Computed values

DD-PBE0 on HSE06 geometries gives the Be_i–Li_Ga center in GaN (charge +1, spin 1/2, about Cs symmetry, nucleus: Ga with 4 N at 1.94 to 1.95 Å, 4.73 Å from the atom with the most spin, mean of 2 alike) (remark: the isotropic part lacks core polarization) a gallium-69 contact hyperfine constant of -7.54 MHz and an anisotropic part (A∥ − a_iso)/2 of the ⁶⁹Ga hyperfine interaction of 2.32 MHz. DD-PBE0 on HSE06 geometries gives Ga on Al's site next to a vacancy of N in wurtzite AlN in P63mc (charge -2, spin 1/2, about Cs symmetry, nucleus: Ga with 3 N at 2.03 to 2.06 Å, part of the defect, 2.75 Å from the atom with the most spin) (remark: the isotropic part lacks core polarization) a gallium-69 contact hyperfine constant of -75.1 MHz and an anisotropic part (A∥ − a_iso)/2 of the ⁶⁹Ga hyperfine interaction of -8.96 MHz. DD-PBE0 on HSE06 geometries predicts that Mg on Ga's site next to a vacancy of P in zinc-blende GaP in F-43m (charge +1, spin 1/2, about C3v symmetry, nucleus: Ga with 3 P at 2.32 Å, with the most spin, mean of 3 alike) (remark: this charge is never the stable one; the isotropic part lacks core polarization) has a gallium-69 contact hyperfine constant of 49.0 MHz and an anisotropic part (A∥ − a_iso)/2 of the ⁶⁹Ga hyperfine interaction of 30.3 MHz. PBEsol on HSE06 geometries predicts that the point defect Pt_i in GaAs (charge +1, spin 1/2, about C1 symmetry, nucleus: Ga with 4 As at 2.44 to 2.46 Å, 2.44 Å from the atom with the most spin) (remark: the isotropic part lacks core polarization) has a gallium-69 contact hyperfine constant of -26.0 MHz and an anisotropic part (A∥ − a_iso)/2 of the ⁶⁹Ga hyperfine interaction of -1.04 MHz.